Calculated properties

the gas-phase ion-pair formation e⁻ + Ru(EtCp) → Ru⁺ + EtCp⁻ + e⁻
functional: ωB97M-V//ωB97X-D3(BJ)
remark: not checked against measurements; unsure, as CCSD(T) disagrees; an atom's spin-orbit lowering may be too small
thermochemical threshold energy at 0 K: 8.49 eV